Simulation summary

| formula | system | method | remark | charge state of lowest formation energy for EF at the WSe2 monolayer VBM [e] | q_stable (EF = E_CBM of monolayer WSe2) [e] |
|---|---|---|---|---|---|
| Se vacancy near the interface of amorphous HfO2 on monolayer WSe2 | in monolayer WSe2, 1.6 Å from interface 1, coordinated by 3 W | HISS | one site in one model; shallow levels aren't counted | 0.00 | -2 |